DFT results

Within PET-MAD-S 1.6 (machine-learned potential), InAl$_3$N$_3$As [P3m1] is found to have an E$_{form}$ of -0.72 eV/atom. Within GGA-PBEsol, BaCaTi$_2$O$_6$ [P4/mmm] is found to have an E$_{form}$ of -3.24 eV/atom. BaTaPO2 [P4/mmm] was studied in GGA-PBEsol, where its E$_{form}$ equals -2.02 eV/atom. Within GGA-PBEsol, a sheet of CaSn$_3$O$_4$ is found to have an E$_{form}$ of -1.61 eV/atom. HfTiN2 [P-6m2] was studied in optB88-vdW (remark: doubtful: it includes the strain energy of another functional's geometry), where its E$_{form}$ equals -1.86 eV/atom. As measured, La2Al2O6 (R-3c) has a formation enthalpy of -3588 kJ/mol (298 K). Within WC, LaAlO$_3$ [P3m1] (remark: doubtful: it includes the strain energy of another functional's geometry) is found to have an E$_{form}$ of -2.80 eV/atom. Within GGA-PBEsol, AuGaS$_2$ [P3m1] is found to have an E$_{form}$ of -0.24 eV/atom. KV4O8 [Cm] was studied in PBE+U, where its E$_{form}$ equals -2.50 eV/atom. Hg$_3$Sb$_2$ [Pn$\bar{3}$m] was studied in GGA-PBEsol, where its E$_{form}$ equals 0.21 eV/atom. Within MACE-MPA-0 (machine-learned potential), BaSrNb$_2$O$_6$ [Fm$\bar{3}$m] is found to have an E$_{form}$ of -2.91 eV/atom. SrCaTi$_2$O$_6$ [Cmcm] was studied in r²SCAN (remark: doubtful: it includes the strain energy of another functional's geometry), where its E$_{form}$ equals -3.46 eV/atom. ordered Ta$_{0.5}$Nb$_{0.5}$Co$_3$ [P$\bar{6}$m2] was studied in PET-OMat-S (machine-learned potential), where its E$_{form}$ equals -0.21 eV/atom.